DFT results

Y3PdTe2 in C2/m, No. 12 / r2SCAN+rVV10 (remark: metallic, and in good metals electrons carry most of the heat) / bulk over shear modulus 2.21 / longitudinal sound speed 3.99 km/s / transverse sound speed 2.12 km/s / mean sound speed 2.37 km/s / Debye temperature 233 K / minimum lattice thermal conductivity 0.50 W/(m K)